| Compound | Space group | Method | Remark | Highest zone-center phonon [cm⁻¹] |
|---|---|---|---|---|
| ordered Cd0.5Zn0.5S | Pmn2_1, no. 31 | DFT-r2SCAN | without LO-TO splitting | 322 |
| 12R-Rb2LiFeF6 | R-3m | r2SCAN+U | without LO-TO splitting | 550 |
| PtBe5 | F-43m | DFT-r2SCAN | without LO-TO splitting | 886 |
| La2PN4 | Pnma, no. 62 | DFT-r2SCAN | has imaginary modes; without LO-TO splitting | 935 |
| PtSnS | Pca2_1, no. 29 | DFT-r2SCAN | without LO-TO splitting | 330 |
| La5Nb2O12 | C2/m, no. 12 | DFT-r2SCAN | without LO-TO splitting | 712 |
| α-Zr2N2S | - | DFT-r2SCAN | without LO-TO splitting | 587 |
| Cu3NbSeS3 | R3m, no. 160 | DFT-r2SCAN | without LO-TO splitting | 428 |